Computed values

Compound	Case	Functional	Remark	Result
low-density a-InGaZnO4 (ρ = 4.75 g/cm³)	O atom (neighbours Ga at 1.84 Å (which has 5 O), Ga at 1.87 Å (5 O), In at 2.09 Å (4 O)), defect-free, quenched sample 7, 1 eV broadening, energy scale calibrated to ZnO's measured peak	r2SCAN with a full core hole	such values missed their lab check; a learned potential made the glass	O K-edge onset energy (σ = 0.25 Mb) 532.17 eV; intensity-weighted mean energy of the O K-edge absorption (528–548 eV) 539.13 eV; position of the 1st of 3 absorption peaks at the O K edge 534.9 eV; O K-edge NEXAFS peak energy (2nd peak out of 3) 540.1 eV; energy of the 3rd of 3 peaks in the O K-edge XAS spectrum 545.2 eV
amorphous oxide of In and Ga in the atomic ratio 2:1	O atom (neighbours Ga at 2.03 Å (which has 6 O), In at 2.06 Å (6 O), In at 2.14 Å (6 O), In at 2.65 Å (6 O)), defect-free, quenched sample 3, 1 eV broadening, energy scale calibrated to ZnO's measured peak	r2SCAN with half a core hole	such values missed their lab check; a learned potential made the glass	O K-edge onset energy (σ = 0.25 Mb) 531.44 eV; intensity-weighted mean energy of the O K-edge absorption (528–548 eV) 538.54 eV; position of the 1st of 3 absorption peaks at the O K edge 533.1 eV; O K-edge NEXAFS peak energy (2nd peak out of 3) 535.5 eV; energy of the 3rd of 3 peaks in the O K-edge XAS spectrum 538.4 eV
amorphous In-Ga-Zn oxide (In:Ga:Zn = 1:1:2)	O atom (neighbours Ga at 1.83 Å (which has 4 O), Zn at 2.07 Å (4 O), In at 2.16 Å (6 O), In at 2.29 Å (6 O)), defect-free, quenched sample 8, 1 eV broadening, energy scale calibrated to ZnO's measured peak	r2SCAN with half a core hole	such values missed their lab check; a learned potential made the glass	O K-edge onset energy (σ = 0.25 Mb) 532.65 eV; intensity-weighted mean energy of the O K-edge absorption (528–548 eV) 538.89 eV; position of the 1st of 4 absorption peaks at the O K edge 534.3 eV; O K-edge NEXAFS peak energy (2nd peak out of 4) 538.0 eV; energy of the 3rd of 4 peaks in the O K-edge XAS spectrum 540.9 eV; energy of the 4th of 4 peaks in the oxygen K-edge X-ray absorption spectrum 545.7 eV
amorphous oxide with a metal composition of In:Ga:Zn = 3:1:1	mean spectrum of 8 random O atoms, defect-free, quenched sample 5, 1 eV broadening, energy scale calibrated to ZnO's measured peak	LAK with a full core hole on r2SCAN geometries	such values missed their lab check; a learned potential made the glass	O K-edge onset energy (σ = 0.25 Mb) 531.65 eV; intensity-weighted mean energy of the O K-edge absorption (528–548 eV) 538.31 eV; position of the 1st of 2 absorption peaks at the O K edge 534.2 eV; O K-edge NEXAFS peak energy (2nd peak out of 2) 537.7 eV
amorphous oxide of In and Ga in the atomic ratio 1:5	O atom (neighbours Ga at 1.84 Å (which has 4 O), Ga at 1.84 Å (4 O), Ga at 2.08 Å (5 O)), defect-free, quenched sample 8, 1 eV broadening, energy scale calibrated to ZnO's measured peak	r2SCAN with half a core hole	such values missed their lab check; a learned potential made the glass	O K-edge onset energy (σ = 0.25 Mb) 532.82 eV; intensity-weighted mean energy of the O K-edge absorption (528–548 eV) 539.22 eV; position of the 1st of 3 absorption peaks at the O K edge 535.3 eV; O K-edge NEXAFS peak energy (2nd peak out of 3) 537.9 eV; energy of the 3rd of 3 peaks in the O K-edge XAS spectrum 544.9 eV
amorphous oxide of Ga and Zn in the atomic ratio 1:1	O atom (neighbours Ga at 1.85 Å (which has 4 O), Ga at 1.92 Å (4 O), Ga at 2.01 Å (5 O), Zn at 2.22 Å (4 O); 2.58 Å from the defect) at an O vacancy (charge +2; the missing O was bonded to 1 Ga and 3 Zn; nearest metals Ga at 2.1 Å, Zn at 2.2 Å, Zn at 2.2 Å, Zn at 2.2 Å and Ga at 3.0 Å), 1 eV broadening, energy scale calibrated to ZnO's measured peak	r2SCAN with half a core hole	such values missed their lab check; a learned potential made the glass; includes a lasting rearrangement of the glass	O K-edge onset energy (σ = 0.25 Mb) 533.25 eV; intensity-weighted mean energy of the O K-edge absorption (528–548 eV) 539.37 eV; position of the 1st of 2 absorption peaks at the O K edge 535.4 eV; O K-edge NEXAFS peak energy (2nd peak out of 2) 538.8 eV
am-In2O3	O atom (neighbours In at 2.13 Å (which has 5 O), In at 2.13 Å (5 O), In at 2.26 Å (6 O), In at 2.27 Å (6 O)), defect-free, quenched sample 5, 1 eV broadening, energy scale calibrated to ZnO's measured peak	r2SCAN with half a core hole	such values missed their lab check; a learned potential made the glass	O K-edge onset energy (σ = 0.25 Mb) 531.67 eV; intensity-weighted mean energy of the O K-edge absorption (528–548 eV) 538.36 eV; position of the 1st of 2 absorption peaks at the O K edge 533.6 eV; O K-edge NEXAFS peak energy (2nd peak out of 2) 537.1 eV
amorphous oxide with a metal composition of In:Ga:Zn = 4:2:3	O atom (neighbours Zn at 1.96 Å (which has 4 O), In at 2.02 Å (5 O), In at 2.08 Å (5 O)), defect-free, quenched sample 5, 1 eV broadening, energy scale calibrated to ZnO's measured peak	r2SCAN with half a core hole	such values missed their lab check; a learned potential made the glass	O K-edge onset energy (σ = 0.25 Mb) 530.68 eV; intensity-weighted mean energy of the O K-edge absorption (528–548 eV) 538.63 eV; position of the 1st of 3 absorption peaks at the O K edge 532.8 eV; O K-edge NEXAFS peak energy (2nd peak out of 3) 537.3 eV; energy of the 3rd of 3 peaks in the O K-edge XAS spectrum 540.2 eV
amorphous oxide of In and Zn in the atomic ratio 5:1	O atom (neighbours In at 2.05 Å (which has 4 O), In at 2.07 Å (5 O), In at 2.11 Å (5 O); 2.75 Å from the defect) at an O vacancy (charge 0; the missing O was bonded to 3 In; nearest metals In at 1.9 Å, In at 2.5 Å, In at 2.5 Å, In at 3.1 Å and In at 3.3 Å), 1 eV broadening, energy scale calibrated to ZnO's measured peak	r2SCAN with a full core hole	such values missed their lab check; a learned potential made the glass; it may ionize in a larger cell	O K-edge onset energy (σ = 0.25 Mb) 531.50 eV; intensity-weighted mean energy of the O K-edge absorption (528–548 eV) 538.34 eV; position of the 1st of 4 absorption peaks at the O K edge 532.9 eV; O K-edge NEXAFS peak energy (2nd peak out of 4) 535.9 eV; energy of the 3rd of 4 peaks in the O K-edge XAS spectrum 538.9 eV; energy of the 4th of 4 peaks in the oxygen K-edge X-ray absorption spectrum 546.1 eV
amorphous oxide with a metal composition of In:Ga:Zn = 1:4:1	O atom (neighbours Ga at 1.82 Å (which has 4 O), Ga at 1.84 Å (4 O), Ga at 2.11 Å (5 O)), defect-free, quenched sample 2, 1 eV broadening, energy scale calibrated to ZnO's measured peak	LAK with a full core hole on r2SCAN geometries	such values missed their lab check; a learned potential made the glass	O K-edge onset energy (σ = 0.25 Mb) 532.30 eV; intensity-weighted mean energy of the O K-edge absorption (528–548 eV) 538.55 eV; position of the 1st of 2 absorption peaks at the O K edge 534.2 eV; O K-edge NEXAFS peak energy (2nd peak out of 2) 538.1 eV
amorphous oxide of Ga and Zn in the atomic ratio 5:1	O atom (neighbours Ga at 1.88 Å (which has 5 O), Ga at 2.01 Å (5 O), Zn at 2.02 Å (4 O), Zn at 2.30 Å (4 O)), defect-free, quenched sample 5, 1 eV broadening, energy scale calibrated to ZnO's measured peak	r2SCAN with a full core hole	such values missed their lab check; a learned potential made the glass	O K-edge onset energy (σ = 0.25 Mb) 532.49 eV; intensity-weighted mean energy of the O K-edge absorption (528–548 eV) 538.57 eV; position of the 1st of 3 absorption peaks at the O K edge 534.4 eV; O K-edge NEXAFS peak energy (2nd peak out of 3) 537.2 eV; energy of the 3rd of 3 peaks in the O K-edge XAS spectrum 541.6 eV
amorphous oxide with a metal composition of In:Ga:Zn = 2:1:3	O atom (neighbours Ga at 1.89 Å (which has 5 O), In at 2.07 Å (5 O), In at 2.13 Å (6 O)), defect-free, quenched sample 4, 1 eV broadening, energy scale calibrated to ZnO's measured peak	LAK with a full core hole on r2SCAN geometries	such values missed their lab check; a learned potential made the glass	O K-edge onset energy (σ = 0.25 Mb) 532.14 eV; intensity-weighted mean energy of the O K-edge absorption (528–548 eV) 538.66 eV; position of the 1st of 2 absorption peaks at the O K edge 534.2 eV; O K-edge NEXAFS peak energy (2nd peak out of 2) 538.0 eV
amorphous oxide with a metal composition of In:Ga:Zn = 2:3:1	O atom (neighbours Ga at 1.96 Å (which has 5 O), Zn at 2.06 Å (5 O), In at 2.11 Å (5 O), In at 2.32 Å (5 O); 2.42 Å from the defect) at an O vacancy (charge +2; the missing O was bonded to 2 In, 1 Ga and 1 Zn; nearest metals In at 2.1 Å, Ga at 2.2 Å, In at 2.3 Å, Zn at 2.6 Å and In at 3.2 Å), 1 eV broadening, energy scale calibrated to ZnO's measured peak	LAK with a full core hole on r2SCAN geometries	such values missed their lab check; a learned potential made the glass	O K-edge onset energy (σ = 0.25 Mb) 531.80 eV; intensity-weighted mean energy of the O K-edge absorption (528–548 eV) 538.32 eV; position of the 1st of 2 absorption peaks at the O K edge 535.0 eV; O K-edge NEXAFS peak energy (2nd peak out of 2) 537.4 eV
amorphous In-Ga-Zn oxide (In:Ga:Zn = 1:3:2)	O atom (neighbours Ga at 1.82 Å (which has 4 O), Ga at 1.83 Å (4 O), Zn at 1.97 Å (4 O)), defect-free, quenched sample 5, 1 eV broadening, energy scale calibrated to ZnO's measured peak	LAK with a full core hole on r2SCAN geometries	such values missed their lab check; a learned potential made the glass	O K-edge onset energy (σ = 0.25 Mb) 532.99 eV; intensity-weighted mean energy of the O K-edge absorption (528–548 eV) 538.77 eV; position of the 1st of 2 absorption peaks at the O K edge 535.6 eV; O K-edge NEXAFS peak energy (2nd peak out of 2) 545.9 eV
amorphous oxide with a metal composition of In:Ga:Zn = 2:1:1	O atom (of those within 4 Å) whose 1s level changes most at an O vacancy (charge +2)	LAK with a full core hole on r2SCAN geometries	such values missed their lab check; a learned potential made the glass; some sites aren't minima in HSE06; some sites include a lasting rearrangement of the glass	mean O K-edge onset energy of the 3 sites coordinated by 2 In and 2 Zn (at a cross section of 0.25 Mb, 1 eV broadening, aligned to the experimental ZnO peak) 531.00 eV; mean O K-edge onset energy of the 3 sites coordinated by 3 In and 1 Ga (at a cross section of 0.25 Mb, 1 eV broadening, aligned to the experimental ZnO peak) 531.31 eV; 6-site average of the K-shell photoabsorption threshold Eth of O in a coordination environment of 1 In, 1 Ga and 1 Zn (0.25 Mb crossing, 1 eV smearing, calibrated to the experimental ZnO peak position) 531.62 eV; O K-edge XAS centroid (528–548 eV, 1 eV broadening, calibrated to the measured ZnO peak, averaged over 34 sites) 538.45 eV; normalized first moment of the O K-edge XAS over 528–548 eV (1 eV broadening, energy axis aligned to the experimental ZnO peak, lowest of 34 sites) 537.90 eV; highest of 34 site-resolved oxygen K-edge absorption centroids (taken from 528 to 548 eV, spectra broadened by 1 eV and calibrated to the experimental ZnO peak) 538.95 eV
amorphous oxide of In and Zn in the atomic ratio 1:2	O atom (neighbours Zn at 1.95 Å (which has 4 O), Zn at 1.96 Å (4 O), Zn at 2.01 Å (4 O), In at 2.28 Å (7 O)), defect-free, quenched sample 3, 1 eV broadening, energy scale calibrated to ZnO's measured peak	LAK with a full core hole on r2SCAN geometries	such values missed their lab check; a learned potential made the glass	O K-edge onset energy (σ = 0.25 Mb) 531.70 eV; intensity-weighted mean energy of the O K-edge absorption (528–548 eV) 538.46 eV; position of the 1st of 3 absorption peaks at the O K edge 533.9 eV; O K-edge NEXAFS peak energy (2nd peak out of 3) 538.0 eV; energy of the 3rd of 3 peaks in the O K-edge XAS spectrum 543.8 eV